Simulation summary

DFT (r2SCAN) predicts that a neutral Ba vacancy (9-fold site) in Ba3Ti2S7 (space group I4/mmm) (24-atom cell, from the pure elements) (remark: doubtful: the cell's symmetry or starting geometry may have kept it from a lower structure) has a defect formation energy of 7.2 eV.
DFT (PBEsol) predicts that Rh$_3$MgCa$_2$(10$\bar{1}$0) surface (space group P6$_3$/mmc) (film 9.5 angstroms in thickness) has a density of states within about 0.2 eV of the Fermi level of 0.830 states/eV per atom.
r2SCAN+SOC gives a neutral In-on-Pt antisite (next to 1 Hf, 3 In, 4 Pt and 3 Sc) in ScHfPt4In2 (space group P-6m2) (32-atom cell, from the pure elements) (remark: doubtful: it includes the strain energy of another functional's geometry) a defect formation energy of 1.0 eV.
DFT (r2SCAN) gives cadmium incorporated on the thallium sublattice in TlLi$_2$I$_3$ (space group P$\bar{4}$m2) (1 of 4 replaced) (remark: doubtful) a largest spin moment on one atom of 0.591 μB.
DFT (PBEsol) gives Pd$_3$Ni$_2$CoTi$_6$ (space group Cmmm) an energy of formation of -0.5 eV per atom.
WC predicts that Ga$_5$Mn (space group I4/mcm) has a density of states within about 0.4 eV of the Fermi level of 0.591 states/eV per atom, a spin polarisation near the Fermi level of -36.97 % and a largest spin moment on one atom of 2.073 μB.
DFT (PBEsol) gives Mo$_8$V$_3$(100) surface (space group C2/m) (film 9.4 angstroms in thickness) a work function of 4.4 eV.
DFT (LDA) gives an isolated sheet of Sn$_2$SSe (space group Pmc2$_1$) (number of layers: 2) (remark: doubtful) an ionization potential of 4.7 eV.
r2SCAN+D3(BJ) gives CdSbO$_2$F (space group P2$_1$/m) a volume of 15 Å³ per atom.
DFT (PBEsol) predicts that NbTi$_2$B$_4$ (space group Immm) has an elastic Debye temperature of 966.9 K.
r2SCAN+rVV10 gives an isolated sheet of MnV$_2$Br$_6$ (space group C2/m) (number of layers: 2) (remark: not the ground state) a mean electron mass of 1.26 electron masses.
hybrid DFT (HSE06) predicts that sulfur incorporated on the oxygen sublattice (site 3 of 6) in α-CuI$_2$O$_6$ (1 of 24 replaced) (remark: doubtful: it includes the strain energy of another functional's geometry) has a substitution energy of 2.2 eV.
HISS predicts that the (110) surface of Zr3Ag5 (space group P4/mmm) (4.7 Å film) (remark: doubtful: it includes the strain energy of another functional's geometry) has a surface energy of 1.3 J/m².
hybrid DFT (HSE06) gives a neutral carbon antisite on the silicon site in Sc$_3$SiC (space group Pm$\bar{3}$m) (35-atom supercell, elemental reference states) (remark: doubtful: it includes the strain energy of another functional's geometry) a defect formation energy of 4.2 eV.
hybrid DFT (HSE06) predicts that Ga$_5$Co$_2$La (space group Immm) has an energy of formation of -0.3 eV per atom.
rVV10 predicts that a sheet of SbVS4 (space group C2/m) (2 layers) (remark: doubtful: the cells may differ in a second way, such as a distortion that only some of them made, so their differences needn't come from the stated change) has a work function of 5.8 eV.
r2SCAN+SOC predicts that Mo$_6$TaTi$_2$(010) surface (space group C2/m) (film 13.2 angstroms in thickness) has a work function of 4.7 eV.
hybrid DFT (HSE06) predicts that HfCu$_2$Ba$_2$S$_5$ (space group C2/m) has a mean electron mass of 0.48 electron masses.
HSE12s gives a neutral vacancy on the titanium sublattice (next to 8 Ti and 4 Zn) in ZnTi$_4$ (space group I4/mmm) (25-atom supercell) a density of states within about 0.4 eV of the Fermi level of 0.742 states/eV per atom.
hybrid DFT (HSE06) gives CoS$_2$Cl$_2$ (space group C2/m) a theoretical widest gap near the Fermi level of 1.415 eV and a theoretical gap between filled and empty levels of 1.415 eV.
hybrid DFT (HSE06) gives ruthenium incorporated on the antimony sublattice in enargite-type Cu$_3$SbS$_4$ (1 of 4 replaced) a substitution energy of 0.7 eV.
DFT (r2SCAN) predicts that AlAgSiTe$_3$Se (space group P1) has a bulk modulus of 33 GPa.
r2SCAN+D3(BJ) predicts that Zr$_2$HfS$_2$Te$_4$ (space group Cm) has a density of 6.055 g/cm³, a mean distance to the nearest neighbour of 2.692 Å, a lattice constant a of 20.10 Å, a lattice constant b of 3.878 Å, a lattice constant c of 6.584 Å and a β of the conventional cell of 91.14 °.
DFT (PBEsol) gives Sn$_2$AuSb(10$\bar{1}$0) surface (space group R$\bar{3}$m) (film 4.8 angstroms in thickness) a surface energy of 0.5 J/m².
DFT (PBEsol) gives SnAuNiSb (space group P3m1) a density of states within about 0.4 eV of the Fermi level of 0.447 states/eV per atom.
hybrid DFT (HSE06) predicts that W$_2$BaO$_6$ (space group C2/m) (remark: doubtful: it includes the strain energy of another functional's geometry) has an energy of formation of -2.4 eV per atom.
rev-vdW-DF2 predicts that BiSbSe$_3$ (space group Cm) has an energy of formation of -0.3 eV per atom.
vdW-DF-cx+U predicts that Cr substituting for Ag in delafossite AgInO2 (space group R-3m) (25% Cr) (remark: doubtful: the moment doesn't fit the electron count, so bands are partly filled on this k-mesh) has a net spin moment of the cell of 4.856 μB and a largest spin moment on one atom of 4.151 μB.
DFT (PBEsol) predicts that a (001)-oriented film of PtCo (t ≈ 7 Å, outermost Pt atoms replaced with Pd) has a density of states within about 0.2 eV of the Fermi level of 1.080 states/eV per atom, a spin polarisation near the Fermi level of -63.37 % and a largest spin moment on one atom of 1.894 μB.
r2SCAN+SOC gives a neutral vanadium antisite on the ruthenium site (14-fold site) in Ru$_3$MoV$_2$ (space group P4/mmm) (24-atom supercell) a density of states within about 0.4 eV of the Fermi level of 0.794 states/eV per atom.
hybrid DFT (HSE06) predicts that Hg$_2$Cd$_3$ZnS$_6$ (space group P1) has a shear modulus (Hill average) of 20.27 GPa, a Young's modulus (Hill average) of 54.78 GPa, an energy of mixing from Cd2HgS3 and Zn2HgS3 in the Cmc21 structure of 4.064 meV/atom, a Poisson's ratio (Hill average) of 0.351, a longitudinal speed of sound in a polycrystal of 3.972 km/s and a transverse speed of sound in a polycrystal of 1.903 km/s.
hybrid DFT (HSE06) gives BiAuCa$_2$ (space group Fm$\bar{3}$m) (remark: doubtful: it includes the strain energy of another functional's geometry) an energy of formation of -0.9 eV per atom.